With GFN1-xTB (tight binding), we obtain for ordered Si0.5Ge0.25Sn0.25 in No. 6 ((010) plane strained biaxially by +1.5%) a volume of 24 Å³ per atom.
Calculations on Cr2S3 in No. 148 with CHGNet 0.3.0 (machine-learned potential) yield a volume of 18 Å³ per atom.